Simulation summary

Ti2Ag (I4/mmm), Na substituting for Ag, 11.1% Na; r2SCAN meta-GGA; lattice constant a: 2.914 Å; lattice constant c: 12.20 Å; mean distance from the doped site to its 12 nearest neighbours: 2.965 Å; change in volume per atom: 1.163 %